| formula | space group | theory | result |
|---|---|---|---|
| Th3In | Pm-3m | DFT (r2SCAN) | ratio of the two largest principal plasma energies (smaller/larger) 1; planar-surface αs 28 %; light transmittance τv of a layer of thickness 10 nm under daylight illumination 12 %; −Re(ε)/Im(ε) at a wavelength of 532 nm 0.67; reflectance (532 nm) 71 %; absolute reflectance anisotropy between polarizations at 532 nm 0 points |
| antiperovskite Ca3GeN | - | DFT (r2SCAN) | ratio of the two largest principal plasma energies (smaller/larger) 1; planar-surface αs 68 %; light transmittance τv of a layer of thickness 10 nm under daylight illumination 81 %; −Re(ε)/Im(ε) at a wavelength of 633 nm 0.00; reflectance (633 nm) 11 %; absolute reflectance anisotropy between polarizations at 633 nm 0 points |
| MgGa2 | P6/mmm | DFT (r2SCAN) | ratio of the two largest principal plasma energies (smaller/larger) 0.94; planar-surface αs 13 %; light transmittance τv of a layer of thickness 10 nm under daylight illumination 14 %; −Re(ε)/Im(ε) at a wavelength of 250 nm 3.07; reflectance (250 nm) 83 %; absolute reflectance anisotropy between polarizations at 250 nm 13 points |
| Co4Be3B | P4/mmm | DFT (r2SCAN) | ratio of the two largest principal plasma energies (smaller/larger) 1; planar-surface αs 38 %; light transmittance τv of a layer of thickness 200 nm under daylight illumination 0.00 %; −Re(ε)/Im(ε) at a wavelength of 555 nm 0.03; reflectance (555 nm) 52 %; absolute reflectance anisotropy between polarizations at 555 nm 0 points |
| Ti4NbN4 | I4/m | DFT (r2SCAN) | ratio of the two largest principal plasma energies (smaller/larger) 1; planar-surface αs 37 %; light transmittance τv of a layer of thickness 10 nm under daylight illumination 20 %; −Re(ε)/Im(ε) at a wavelength of 633 nm 0.32; reflectance (633 nm) 67 %; absolute reflectance anisotropy between polarizations at 633 nm 6 points |
| rock-salt ThS | - | DFT (r2SCAN) | ratio of the two largest principal plasma energies (smaller/larger) 1; planar-surface αs 27 %; light transmittance τv of a layer of thickness 200 nm under daylight illumination 0.00 %; −Re(ε)/Im(ε) at a wavelength of 555 nm 1.94; reflectance (555 nm) 75 %; absolute reflectance anisotropy between polarizations at 555 nm 0 points |
| Y3Ni4Ga4 | Immm | DFT (r2SCAN) | ratio of the two largest principal plasma energies (smaller/larger) 0.79; planar-surface αs 36 %; light transmittance τv of a layer of thickness 10 nm under daylight illumination 35 %; −Re(ε)/Im(ε) at a wavelength of 633 nm 0.47; reflectance (633 nm) 59 %; absolute reflectance anisotropy between polarizations at 633 nm 9 points |
| NdPd2Sn2 | P4/nmm | DFT (r2SCAN) | ratio of the two largest principal plasma energies (smaller/larger) 1; planar-surface αs 41 %; light transmittance τv of a layer of thickness 10 nm under daylight illumination 41 %; −Re(ε)/Im(ε) at a wavelength of 633 nm 0.52; reflectance (633 nm) 56 %; absolute reflectance anisotropy between polarizations at 633 nm 11 points |